{"compound": "SiGe", "space_group": "P63/mmc", "method": "HSE06@PBE", "calculated lowest direct bandgap [eV]": 1.337}
{"compound": "Ga2AlBN4", "space_group": "Pm", "method": "PBE", "calculated lowest direct bandgap [eV]": 2.743}
{"compound": "K2TaNbO6", "space_group": "R3m", "system": "-0.75% biaxial strain in the (0001) plane", "method": "PBE", "calculated lowest direct bandgap [eV]": 2.014}
{"compound": "TiSi2O6", "space_group": "#15", "method": "PBEsol", "calculated lowest direct bandgap [eV]": 3.432}